Simulation summary

- Ba-substituted perovskite SrTiO3 (3 Ba on Sr sites per 4 formula units), lowest arrangement found, (111) film at -2% biaxial strain, space group Pm, pseudocubic axes a ≤ b ≤ c, single domain at 0 K and fixed strain: r2SCAN+rVV10 with PBEsol's Born charges and ε∞ (remark: this method missed its lab check; functionals disagree over twofold along one direction; functionals disagree on how polar it is; for one orientation of the dopants; the cell is polar, so this may be a frozen ferroelectric's response; omits the quantum motion that keeps real SrTiO3 non-polar) minimum eigenvalue of the total (electronic + ionic) dielectric tensor 69.8, median eigenvalue of the static permittivity tensor εs 100, highest principal value of the static permittivity tensor 102
- Ruddlesden-Popper Ca3Zr2O7, (001) film at 0% biaxial strain, space group Cmc21, the ideal Ruddlesden-Popper cell's axes a ≤ b, single domain at 0 K and fixed strain: r2SCAN+rVV10 with PBEsol's Born charges and ε∞ (remark: not checked against measurements) minimum eigenvalue of the total (electronic + ionic) dielectric tensor 21.7, median eigenvalue of the static permittivity tensor εs 26.2, highest principal value of the static permittivity tensor 27.0
- indium-doped TiO2 anatase (2 In in place of titanium and 1 vacant oxygen site in 8 formula units), most stable configuration found, cell and ions fully relaxed, P1 symmetry, ideal anatase axes (a ≤ b), single-domain response at fixed strain, T = 0 K: GGA-PBEsol (remark: the same calculation in r2SCAN+rVV10 missed its lab check; the anatase cell is probably only metastable; the anatase cell is partly reconstructed) minimum eigenvalue of the total (electronic + ionic) dielectric tensor 14.6, median eigenvalue of the static permittivity tensor εs 19.4, highest principal value of the static permittivity tensor 29.0
- rutile phase of TiO2, (111) film at +1% biaxial strain, space group C2, the ideal rutile cell's axes a ≤ b, single domain at 0 K and fixed strain: GGA-PBEsol (remark: the same calculation in r2SCAN+rVV10 missed its lab check; undoped rutile TiO2 comes out much too soft) minimum eigenvalue of the total (electronic + ionic) dielectric tensor 183, median eigenvalue of the static permittivity tensor εs 223, highest principal value of the static permittivity tensor 820